- dissociation of adsorbed CHCHCHCHCH into adsorbed CHCHCCHCH and H on Rh(100): rev-vdW-DF2 (remark: this method missed its lab check) ETS − EIS, with the adsorbed reactant as initial state 0.14 eV
- Mo(N(CH₃)₂)4* → Mo(N(CH₃)₂)3* + N(CH₃)₂* step on C-covered Mo(321) (7.2 C atoms per nm²), 1.67 nm² cell: r²SCAN+rVV10//rev-vdW-DF2 (remark: the same calculation in rev-vdW-DF2 missed its lab check on clean surfaces' barriers; the surface itself rearranges; an adsorbed state may be short-lived) ETS − EIS, with the adsorbed reactant as initial state 0.15 eV
- reaction RuO(cymene)* → RuO* + cymene* on Ru(10-15), cymene: p-cymene: r²SCAN+rVV10//rev-vdW-DF2 (remark: the same calculation in rev-vdW-DF2 missed its lab check; a bond is so stretched that an adsorbate may be little more than its pieces) ETS − EIS, with the adsorbed reactant as initial state 0.19 eV
- the reaction CCCHCHCO* → CCHCHCC* + O* on Ir(100): RPBE//rev-vdW-DF2 ETS − EIS, with the adsorbed reactant as initial state 1.07 eV